Task: estimate the r2SCAN, initial state alone result for Pd2Bi (P63/mmc, hexagonal) (element: Bi).
Answer: mean initial-state Bi 4f7/2 core-level binding energy 157.19 eV and maximum Bi 4f7/2 BE difference between sites (initial-state estimate) 0.00 eV